According to PET-OMat-S (machine-learned potential), V7TaN8 [No. 42] has a volume of 8.9 Å3/atom.

At the DFT-PBEsol level, LiCu4PAs2 [P4/mmm] (at 16 GPa) shows a volume of 15.2 Å3/atom.